formula; space group; system; functional; net spin moment [μB/atom]
monoclinic nickel gallium sulfide; C2/m; +1.5% uniaxial deformation along [010], cell otherwise fixed; rev-vdW-DF2; 0.0
cubic VGe3; Pm-3n; -; RPBE; 0.4
orthorhombic CoNiSn2; Pmm2; -; rVV10; 0.1
Ba6Ti5MnO18; P3m1; -; PBE+U; 0.1
HFeSe2; Pnnm; +4.5% biaxial strain in the (100) plane; DFT (PBEsol); 0.2
monoclinic NaMnTaO5; C2/c; -; PBE+U; 0.4
orthorhombic CrTiCN; Pmmm; -; r2SCAN meta-GGA; 0.0
tetragonal EuHfO2S; P4/mmm; lattice parameters set to EuTiO2S values; DFT (PBEsol); 1.4